Within DFT (LDA), Ga2AlSbAs2 (Cm) (+2% biaxial strain in the (001) plane, other dimensions held) is found to have a hole mass (harmonic mean over directions) of 0.074 m_e, an energy relative to the unstrained cell of 9.152 meV/atom and a mean in-plane stress, positive in tension of 2.920 GPa.

Within CHGNet 0.3.0+D3(BJ) (machine-learned potential), tetragonal strontium titanium tin oxide (Sr₂TiSnO₆) (I4/m, No. 87) (uniaxial [001] strain of +0.8%) is found to have a volume of 12.7 Å³ per atom.

Within PBE+D3, CdHgI4 (P-4m2) (-0.75% biaxial strain in the (001) plane) is found to have an energy relative to the unstrained cell of 0.347 meV/atom and a mean in-plane stress, positive in tension of -0.170 GPa.

Within DFT (LDA), tetragonal ordered InP₀.₅Sb₀.₅ (P-4m2, No. 115) (P-4m2 chemical order, 33% hetero-pairs) (remark: doubtful: it includes the strain energy of another functional's geometry) is found to have a formation energy of -0.08 eV per atom.

trigonal titanium chromium nitride (TiCrN₂) (P3m1, No. 156) (uniaxial ε_[0001] = +1.5%, ε⊥ = 0) was studied in PET-OMat-S (machine-learned potential), where its energy relative to the unstrained cell equals 2.160 meV/atom and its uniaxial stress, positive in tension equals 3.575 GPa.

monoclinic gallium aluminum phosphide (Ga₅AlP₆) (Cm, No. 8) (sheared by +2.25% between the [001] and [010] axes) was studied in HSE06@PBE, where its theoretical smallest direct gap equals 2.348 eV.

A sheet of GeSSe was studied in DFT (PBEsol), where its mean distance to the nearest neighbour equals 2.464 Å, its height between the outermost atoms equals 2.908 Å, its lattice constant a equals 3.477 Å and its mean distance from the Ge site to its 6 nearest neighbours equals 2.480 Å.

tetragonal strontium titanium niobium oxide (Sr₂TiNbO₆) (P4/mmm, No. 123) (uniaxial [001] strain of +1.6%) was studied in DFT (r2SCAN), where its density of states within about 0.2 eV of the Fermi level equals 0.196 states/eV per atom.

cubic ordered PbS₀.₅Se₀.₅ (Fd-3m, No. 227) was studied in MACE-MPA-0 (machine-learned potential), where its volume equals 28.7 Å³ per atom.

SrRuO3 (I4/mcm) (-0.8% biaxial strain in the (001) plane) was studied in DFT (PBEsol), where its magnetic moment equals 0.33 μB per atom. Measurements on unstrained SrRuO3 (Pnma) find a saturation moment per atom of 0.32 μB.

trigonal gallium aluminum antimonide (GaAl₂Sb₃) (P3m1, No. 156) was studied in DFT (PBEsol), where its volume equals 29.1 Å³ per atom.

Within DFT (PBE), orthorhombic scandium strontium tantalum oxide (ScSr₂TaO₆) (Pmm2, No. 25) (remark: doubtful) is found to have an electron effective mass of 0.56 electron masses.

Within DFT (PBEsol), LaSb5O12 (R-3m) (-2.4% biaxial strain in the (0001) plane) is found to have an electron effective mass of 1.08 electron masses.

Within DFT (PBEsol), a 2D sheet of ordered SnS₀.₅Se₀.₅ (remark: doubtful) is found to have a mean in-plane Young's modulus of the sheet of 37.50 N/m.

hexagonal Nb₄P₂O (P-6m2, No. 187) (with the lattice vectors of V₄P₂O) was studied in DFT (PBE), where its theoretical band gap equals 0.00 eV.

Within DFT (PBEsol), trigonal hafnium tantalum nitride (HfTa₂N₃) (P-3m1, No. 164) is found to have a density of states within about 0.2 eV of the Fermi level of 0.355 states/eV per atom.

Within DFT (PBEsol), trigonal HfPb₅C₃Ge₃ (P3m1, No. 156) is found to have a volume of 22.2 Å³ per atom.

4H-SiC (P6₃mc, No. 186) (uniaxial [0001] strain of -2%) was studied in DFT (PBEsol), where its energy relative to the unstrained cell equals 7.191 meV/atom and its uniaxial stress, positive in tension equals -11.05 GPa.

Within PBE+U, orthorhombic potassium gadolinium cadmium antimonide (K₂GdCdSb₂) (Pmc2₁, No. 26) is found to have a formation energy of -0.49 eV per atom.

Within PBE+U, MgZnSi2O6 (C2/c) is found to have a theoretical band gap of 4.31 eV.

Within HSE06@PBE, PbMg3S2Se2 (Cmm2) (on the lattice of CdMg3S2Se2) is found to have a theoretical smallest direct gap of 2.297 eV.

Within DFT (LDA), monoclinic ordered Ge₀.₅Si₀.₅O₂ (C2, No. 5) (+1.6% equibiaxial strain in (001)) is found to have an energy relative to the unstrained cell of 1.011 meV/atom and a mean in-plane stress, positive in tension of 0.979 GPa.

Within DFT (r2SCAN), monoclinic CaBaHfZrO₆ (Pm, No. 6) (uniaxial [100] strain of +3%) (remark: doubtful) is found to have a hole mass (harmonic mean over directions) of 2.040 m_e.

monoclinic ordered CGe₁.₅Si₃.₅ (Cm, No. 8) was studied in GFN1-xTB (tight binding) (remark: without LO-TO splitting), where its highest zone-center phonon equals 697 cm⁻¹.